| Crystal | System | Method | Remark | Transition level above valence band of GaN (+1/0) [eV] | Transition level above valence band of GaN (0/-1) [eV] |
|---|---|---|---|---|---|
| N vacancy close to the Si3N4/GaN interface for the two polar orientations of GaN | 1.5 Å into the amorphous Si3N4 from interface 1, the Ga face, (0001), of GaN against Si3N4, at a site bonded to 1 Ga + 2 Si | HISS | one site in one model; a metastable level in HSE06; the defect moves or rebonds away from this site; the same calculation in HSE06 missed its lab check | 3.07 | 2.37 |